{"compound": "cubic BaNbO3", "system": "lanthanum dopant on a niobium site (La_Nb), 1 in 7", "method": "PBEsol+DMFT", "largest local d moment surviving at long times in the paramagnet [Bohr magnetons]": 0.169, "largest instantaneous d-shell magnetic moment [Bohr magnetons]": 1.462}